When interstitial H near the interface of Al2O3 on Si(001) (6.3 Å into the amorphous Al2O3 from interface 1, the upper (001) face of Si against Al2O3, bonded to 1 O at charge +1, bonded to 2 Al at charge -1, Fermi level at the VBM of Si, against H2 molecules) is calculated with HSE06 hybrid DFT (remark: one site in one model; its depth differs with its charge; not checked against measurements), the E^f (q = -1) is 1.56 eV.

We ran r2SCAN+rVV10//rev-vdW-DF2 on SiH2I adsorbed on Co/Si-terminated CoSi(100) precovered with 5.1 I per nm² (1.17 nm² cell) (remark: the same calculation in rev-vdW-DF2 missed its lab check on clean surfaces; the search may have missed a lower arrangement of the layer; the slab's lower magnetic state isn't used) and found that its formation energy E_f with respect to gaseous SiH₄, HI and H₂ is -0.79 eV and its coverage-induced change in adsorption energy from the clean surface (positive if weaker) is 2.23 eV.

We ran HISS on gallium substituting for hafnium near the interface of amorphous HfO₂ on amorphous InGaZnO₄ (1.7 Å into the amorphous HfO2 from interface 2, at a site bonded to 6 O, Fermi level at the VBM of amorphous InGaZnO4, against α-Ga and hcp Hf) (remark: one site in one model; a hybrid's energy for a metal is a doubtful reference; not checked against measurements) and found that its E^f (q = +1) is 4.71 eV, its E^f (q = 0) is 7.47 eV and its E^f (q = -1) is 9.44 eV.

When a Si vacancy near the Al₂O₃/4H-SiC(0001) interface (0.8 Å into the 4H-SiC from interface 1, the Si face, (0001), of 4H-SiC against Al2O3, at a site bonded to 3 C + 1 O, Fermi level at the VBM of 4H-SiC, against Si) is calculated with HSE06 hybrid DFT (remark: one site in one model; includes a wider rearrangement of the stack; a broken-symmetry spin state; not checked against measurements), the E^f (q = -1) is 9.74 eV.

We ran r2SCAN meta-GGA on interstitial O near the interface of SiO2 on Si(110) (9.3 Å into the Si from interface 1, bonded to 2 Si at charge 0, Fermi level at the VBM of Si, against O2 molecules) (remark: one site in one model; not checked against measurements) and found that its E^f (q = 0) is -2.75 eV.

We ran RPBE//rev-vdW-DF2 on Si(CH₃)₂(N(C(CH₃)(NCH₃))(CH₃)) on Co(0001) (remark: the same calculation in rev-vdW-DF2 missed its lab check) and found that its energy of formation from CH₄(g), NH₃(g), SiH₄(g) and H₂(g) is 6.01 eV.

When SiH₂CH₃/PtSi(011) (b < a < c setting, Si-terminated) with 17.7 Pt/nm² preadsorbed (1.58 nm² surface supercell) is calculated with r2SCAN+rVV10//rev-vdW-DF2 (remark: the same calculation in rev-vdW-DF2 missed its lab check on clean surfaces; an adsorbed state may be short-lived), the formation energy E_f with respect to gaseous CH₄, SiH₄ and H₂ is -1.11 eV and the coverage-induced change in adsorption energy from the clean surface (positive if weaker) is -0.19 eV.

We ran rev-vdW-DF2 on SiH₃SiHSiH₃ on Cl-precovered (5.7 nm⁻²) Ni-terminated δ-Ni₂Si(100), b<a<c (1.05 nm² surface supercell) (remark: this method missed its lab check on clean surfaces) and found that its E_f (vs. SiH₄(g), H₂(g)) is -1.55 eV.

When interstitial H near the interface of HfO2 on Ga-terminated GaAs(001) (0.1 Å into the amorphous HfO2 from interface 2, the lower cation-terminated (001) face of GaAs against HfO2, bonded to 1 O at charge +1, bonded to 1 Ga + 1 Hf at charge -1, Fermi level at the VBM of GaAs, against H2 molecules) is calculated with HSE06 hybrid DFT (remark: one site in one model; not checked against measurements), the E^f (q = +1) is -0.26 eV and the E^f (q = -1) is 1.82 eV.

We ran RPBE//rev-vdW-DF2 on N/Ti-terminated TiN(100) with adsorbed CH₂CHCH₂ (remark: the same calculation in rev-vdW-DF2 missed its lab check) and found that its E_f (vs. CH₄(g), H₂(g)) is 3.47 eV.

We ran RPBE//rev-vdW-DF2 on CF3C(O)CC(CF3)O adsorbed on Ir(100) (remark: the same calculation in rev-vdW-DF2 missed its lab check) and found that its energy of formation from H₂O(g), CH₄(g), HF(g) and H₂(g) is 11.72 eV.

When O_i in the interfacial region of Si₂N₂O on Si(001) (8.2 Å into the Si from interface 1, bonded to 2 Si at charge 0, Fermi level at the VBM of Si, against O2 molecules) is calculated with HISS (remark: one site in one model; not checked against measurements), the E^f (q = 0) is -2.96 eV.

When Al(CH₃)₂ adsorbed on Al/Ni-terminated NiAl(110) precovered with 2.4 dmap per nm² (1.64 nm² cell, dmap: 1-dimethylamino-2-propoxide) is calculated with rev-vdW-DF2 (remark: this method missed its lab check on clean surfaces; the layer rearranges into a higher form than its reference, and a lower one may exist; the layer has a lower arrangement that the search missed), the formation energy w.r.t. Al(s) + CH₄(g) + H₂(g) is 0.39 eV.

When Al(CH3) adsorbed on Al/Rh-terminated RhAl(110) precovered with 9.9 Al per nm² (1.01 nm² cell) is calculated with r2SCAN+rVV10//rev-vdW-DF2 (remark: the same calculation in rev-vdW-DF2 missed its lab check on clean surfaces), the formation energy w.r.t. Al(s) + CH₄(g) + H₂(g) is -0.50 eV and the coverage-induced change in adsorption energy from the clean surface (positive if weaker) is 0.51 eV.

When interstitial O near the interface of orthorhombic Hf0.5Zr0.5O2(100) on amorphous Al2O3 (4.4 Å into the amorphous Al2O3 from interface 1, bonded to 3 Al at charge 0, bonded to 3 Al at charge -2, Fermi level at the VBM of orthorhombic Hf0.5Zr0.5O2, against O2 molecules) is calculated with HSE06 hybrid DFT (remark: one site in one model; a charge may be bound only by the small cell; its depth differs with its charge; not checked against measurements), the E^f (q = -1) is 3.71 eV.

We ran rev-vdW-DF2 on CHOH adsorbed on tetragonal MoSi₂(110) with mixed Mo/Si termination (remark: this method missed its lab check) and found that its formation energy E_f with respect to gaseous CH₄, H₂O and H₂ is 1.43 eV.